First-principles data

Task: estimate the r2SCAN meta-GGA result for electron self-trapping in barium orthovanadate (Ba3V2O8) in R-3m.
Answer: trapping energy 0.72 eV, level depth from the CBM (E_CBM − E) 1.74 eV, structural distortion energy ΔE_dist 1.02 eV and hopping barrier 0.29 eV

Task: estimate the DD-RSH-CAM result for substitutional Al on the Hf site in Hf3O3N2 in Cm (at (0, 0, 0), Wyckoff 2a) (remark: further charges may be stable).
Answer: (0/1−) CTL above the VBM 0.92 eV and (0/1−) CTL below the CBM 4.30 eV

Task: estimate the r2SCAN meta-GGA result for Ti4CN3(0001) in R-3m (outermost layer a half layer of Ti, subsurface N and Ti).
Answer: surface energy γ̄ (mean of top and bottom surfaces) 3.37 J/m² and mean direction-averaged surface stress (tensile positive) -0.5 N/m

Q: What does r2SCAN meta-GGA give for ZrVGe(101) in I4/mmm (outermost layer Zr, subsurface Ge and, on the other side, outermost layer V, subsurface Zr)?
A: The surface energy γ̄ (mean of top and bottom surfaces) is 2.49 J/m² and the mean direction-averaged surface stress (tensile positive) is 1.1 N/m.

Task: estimate the r²SCAN+U result for the (001) surface of NiV2O6·4H2O in C2/c (ending in H over O (out of VO2H2), O, VOH2 (out of VO2H2) and 2 O, from the bulk band edges).
Answer: E_vac − E_CBM 4.69 eV

Q: What does r²SCAN with HSE06 band edges give for a missing Ba atom in BaY4Si5O17 in P21/m (at the defect's most favorable μ limit)?
A: The ΔEf(q = +2) with the Fermi energy at the VBM is 2.35 eV, the ΔEf(q = +1) with the Fermi energy at the VBM is 3.36 eV, the ΔEf(q = 0) with the Fermi energy at the VBM is 4.59 eV, the ΔEf(q = -1) with the Fermi energy at the VBM is 4.91 eV and the ΔEf(q = -2) with the Fermi energy at the VBM is 6.96 eV.

Q: What does r2SCAN meta-GGA give for HoCu4Cd(100) in F-43m (outermost layer Ho, subsurface 2 Cu)?
A: The WF is 2.92 eV.

Task: estimate the r2SCAN meta-GGA result for a neutral Sr vacancy in Sr3Au8Ge3 in Pnnm (site 4g at 0.01 0.3 0, Sr-rich).
Answer: unrelaxed formation energy E_f 3.54 eV